surface reaction WHOCl3(ads) + H(ads) → WOCl3(ads) + H2(ads) on W(110) by r²SCAN+rVV10//rev-vdW-DF2 (remark: this method puts whole depositions too far uphill) -> reaction energy E_rxn, non-interacting separate adsorbates 0.46 eV
AlN [P6_3mc], ordered substitutional alloy with Ga occupying 1/6 of the Al sites, hexagonal wurtzite, P31m-symmetric Al5GaN6 cell with no net charge, shear deformation in the (10-10)[-12-10] system, otherwise stress-free by PBEsol (remark: not checked against measurements; earlier instabilities weren't tested) -> ideal shear strength (first maximum of the true stress) 17.4 GPa, γ_eng at τ_peak 22.9 %, change in ideal shear strength relative to the pure host 3.9 %
single Zr atom on freestanding pristine monolayer MoS2 in the 1H phase by HSE06+rVV10 on r²SCAN+rVV10 geometries (remark: not checked against measurements; a trap on the path costs more to leave) -> ΔE‡ for passage through the sheet, relative to the landing site 1.94 eV
clean Si(111)-2×2 with adatoms, reaction Si2H6(g) → SiH3* + SiH3* (dissociative adsorption; SiH3 goes to the Si adatom and SiH3 to the Si rest atom) at an adatom and the nearest rest atom (bare Si and bare Si), 1.54 nm² cell by r²SCAN+rVV10 -> ZPE correction to the activation barrier, relative to the adsorbed state -0.02 eV, zero-point energy correction to the transition-state energy relative to the separated reactants -0.01 eV, zero-point energy correction to the adsorption energy before reaction 0.01 eV, ΔZPE of reaction (separated reactants → product) 0.05 eV
splitting of chemisorbed CH3N into adsorbed CH3 and a nitrogen adatom on Si-terminated Mo3Si(110) by RPBE//rev-vdW-DF2 (remark: not checked against measurements) -> reaction energy E_rxn, non-interacting separate adsorbates 0.16 eV
oxygen vacancy in amorphous Ga2O3, model 7 (180 atoms/cell), Fermi level at EC, reservoir ½O2 by DD-PBE0 (remark: a learned potential made the glass; not checked against measurements) -> minimum formation energy among the sites for charge +2 4.47 eV
gas-phase dissociative electron attachment e⁻ + GaBr3(OMe2) → GaBr3⁻ + Me2O by PBE0-D3(BJ)//ωB97X-D3(BJ) (remark: not checked against measurements) -> thermodynamic threshold energy at 0 K -1.14 eV
RuSi [Pm-3m], interstitial Si by r2SCAN (remark: not checked against measurements; a lower path may exist) -> ΔVm 0.2 Å³, effective attempt frequency ν* from the Vineyard formula 16 THz, modulus of the transition state's imaginary vibrational frequency 3.8 THz
IrAl [Pm-3m], free-standing 0.85 nm thick (110) film, 4 atomic layers, 300 K, current along [001] by r2SCAN (remark: not checked against measurements) -> ballistic conductance normalised to width 9.21 G₀/nm, ballistic conductance normalised to cross-sectional area 0.843 ×10¹⁵ S/m², area-normalized ballistic conductance relative to bulk 2.61, conductivity normalised by its bulk value at the same constant τ 2.35
gaseous SiH2(SH)⁻, singlet, anion of: dihydrido(sulfanyl)silicon by ωB97X-D3(BJ) -> q_Hirshfeld(Si) -0.33 e, partial charge (Hirshfeld) per terminal H on the central Si -0.16 e, hydrosulphide ligand charge (Hirshfeld) -0.35 e
rutile TiO2 supercell (16 formula units) with 1 Be substituting for Ti and 2 F for O, lowest-energy configuration found, relaxed to zero stress, space group P1, parent rutile axes with a ≤ b by PBEsol (remark: not checked against measurements; the rutile cell is partly reconstructed; the rutile cell can't hold a distortion that may lower it) -> a-axis lattice constant 4.587 angstrom, unit cell parameter b 4.635 angstrom, lattice constant c 2.936 angstrom, cell volume per formula unit 31.21 Å³, largest deviation of α, β or γ from 90° 0.1 degrees
α-GaN, O_i, total magnetic moment 1 μB for q = -1 and 0 μB for q = -2, metastable configuration at q = -1 by r2SCAN (remark: one charge is never the lowest (negative U); such energies were too low in their lab check) -> vertical emission energy for radiative capture of an electron by the defect in charge state -1 0.18 eV, vertical optical ionization energy, electron to the conduction band, initial charge state -2 1.64 eV, Eem for hole capture at q = -2 (vertical, if radiative) 0.72 eV, vertical photoionization energy for hole emission from charge state -1 2.18 eV
dissociation of SiH3OC(CF3)(CHC(CF3)(O))* into hfac* and SiH3* on the Ir(211) surface, hfac: hexafluoroacetylacetonate by rev-vdW-DF2 (remark: this method missed its lab check; it probably has a faster way to split; only an estimate, as no saddle converged; a reactant or product has no intact minimum; further bonds break past the saddle) -> barrier height from the adsorbed reactant to the transition state 0.26 eV, transition-state energy relative to the gas-phase reactant -2.40 eV
H-transfer step from adsorbed CCCHCHCHO to the Cu(111) surface, CCCHCHCHO* → CCCHCCHO* + H* by r²SCAN+rVV10//rev-vdW-DF2 (remark: not checked against measurements) -> reaction energy E_rxn, non-interacting separate adsorbates 0.16 eV
H adatom on Mo(110) precovered with 4.5 N(CH3)2 per nm², slab area 1.12 × 10⁻¹⁴ cm² per cell by rev-vdW-DF2 (remark: this method missed its lab check on clean surfaces) -> formation energy referenced to gas-phase H2 -0.71 eV, adsorption energy difference from the bare surface (positive if weaker) 0.00 eV
the product complex of the gas-phase protolysis Rh(CH2CHCH2)3 + HN(CH3)2 → Rh(CH2CHCH2)2(N(CH3)2) + CH3CHCH2, singlet by ωB97M-V//ωB97X-D3(BJ) (remark: not checked against measurements) -> enthalpy minus the summed enthalpies of the isolated reactants, all at 298 K 44.2 kJ/mol
clean amorphous InGaZnO4, N atom (bonded to 2 C and Si, and to Zn of the surface) of intact adsorbed SiH3(NMe2), coverage 0.86 × 10¹⁴ cm⁻² by PBEsol ΔSCF on r²SCAN+rVV10 geometries (remark: its lab check passed, but had no case like this; one small patch, and a learned potential made the glass; at best metastable, as a reacted form is lower) -> BE(N 1s) relative to E_vac of the surface prior to adsorption (single-line experimental calibration) 404.65 eV
amorphous ternary oxide containing gallium and zinc in a mole ratio of 5 to 1, O atom (bonded to 2 Ga and 1 Zn; 2.18 Å from the defect) at an O vacancy (charge +2; the missing O was bonded to 3 Ga and 1 Zn; nearest metals Ga at 2.1 Å, Ga at 2.3 Å, Ga at 2.8 Å, Zn at 2.9 Å and Ga at 3.1 Å) by HSE06 on r²SCAN geometries (remark: such values missed their lab check; a learned potential made the glass; includes a lasting rearrangement of the glass) -> ¹⁷O QCC (C_Q) 4.72 MHz
solution-phase reaction CH3C(O)OOH + Si(OH)(SiH3)2(OSiH3) → CH3COOH + Si(OH)(SiH3)(OSiH3)2 (solvent: water), undissociated solutes at 1 mol L⁻¹ in pure water, no explicit solvent molecules by LC-ωPBE-D3(BJ)/SMD//B3LYP-D4 (remark: checked against only a few measurements) -> free energy of reaction ΔGr (T = 25 °C) -539.2 kJ/mol
free-standing rs-MgO(100) (bulk space group Fm-3m, thickness of 8 cation layers), 2×2 supercell, 2 HF adsorbed on each surface per 35 Å² cell by r²SCAN+rVV10 (remark: not checked against measurements; sensitive to the arrangement of H; the k-mesh can miss a band edge) -> two-surface average ionization energy (IE) 6.59 eV, E_vac − E_CBM averaged over both faces 1.60 eV, theoretical band gap (counting any surface states) 5.00 eV
the gas-phase ligand exchange B(CH3)3 + BH3 → BH(CH3)2 + BH2CH3 by collision theory for hard spheres 5 Å across (remark: not checked against measurements; no saddle was found, and the real rate may be far lower) -> base-10 logarithm of an upper limit to the limiting high-pressure rate constant k∞ in cm³ molecule⁻¹ s⁻¹ at 100 °C -9.2, base-10 logarithm of an upper limit to the limiting high-pressure rate constant k∞ in cm³ molecule⁻¹ s⁻¹ at 200 °C -9.1, base-10 logarithm of an upper limit to the limiting high-pressure rate constant k∞ in cm³ molecule⁻¹ s⁻¹ at 300 °C -9.1, base-10 logarithm of an upper limit to the limiting high-pressure rate constant k∞ in cm³ molecule⁻¹ s⁻¹ at 400 °C -9.1
electron-induced heterolytic cleavage SiCl3(NCO) → SiCl2(NCO)⁺ + Cl⁻ in the gas phase by CCSD(T)//ωB97X-D3(BJ) (remark: not checked against measurements) -> thermodynamic threshold energy at 0 K 8.87 eV
Si–N scission reaction between F⁻ and a water-solvated silicon nitride cluster (SiF3-NHSiH3), 1 further explicit water, etchant at 1 mol/L, associative path by DLPNO-CCSD(T)/CBS//B3LYP-D4 plus ωB97M-V/SMD solvation (remark: this method missed its lab check; the change with temperature is unreliable; another path, with a much lower barrier, may be taken instead; with so few waters the separated reactants lie too high, so the etchant seems too reactive; ωB97M-V's Si-N barriers are far below those from measured etch rates) -> base-10 logarithm of the per-bond Eyring rate in s⁻¹ at 80 °C and an etchant concentration of 1 mol L⁻¹ 0.9
gaseous WO⁻, anion of: tungsten monoxide by ωB97M-V//ωB97X-D3(BJ) -> multiplicity of the most stable spin state 4